Simulation summary

When ScCo2In [Fm-3m] is calculated with r2SCAN meta-GGA, the magnetic moment is 0.00 μB per atom.

When RuIrTaSe6 [Pmn21] is calculated with r2SCAN meta-GGA, the magnetic moment is 0.00 μB per atom.

When ZnGaSe2 [P-3m1] is calculated with r2SCAN+rVV10, the magnetic moment is 0.00 μB per atom.

When CuHg3AlO5 [P-1] is calculated with r2SCAN+rVV10, the magnetic moment is 0.00 μB per atom.

When SnMoO5 [P2_1] is calculated with r2SCAN+rVV10, the magnetic moment is 0.00 μB per atom.

When SbAsS3 [Pnma] is calculated with r2SCAN+rVV10, the magnetic moment is 0.00 μB per atom.

We ran r2SCAN meta-GGA on MgHf2Ta2C2 [P63/mmc] and found that its magnetic moment is 0.00 μB per atom.

When Li10MnO6 [Pnma] is calculated with r2SCAN+U, the magnetic moment is 0.00 μB per atom.

We ran r2SCAN meta-GGA on Rb2K2ZrPo4 [P2_1/c] and found that its magnetic moment is 0.00 μB per atom.

When Cr5Ge [C2/c] is calculated with r2SCAN meta-GGA, the magnetic moment is 0.00 μB per atom.

When Y2MgO4 [Pbam] is calculated with r2SCAN meta-GGA, the magnetic moment is 0.00 μB per atom.

When Cu4MgO3 [Pm] is calculated with r2SCAN meta-GGA, the magnetic moment is 0.02 μB per atom.